## PbSrTeO6 [#163]
DFT-r2SCAN results
mean Bader charge (Sr): 1.72 e
mean Bader charge (Pb): 2.16 e
mean Bader charge (Te): 3.40 e
mean Bader charge (O): -1.21 e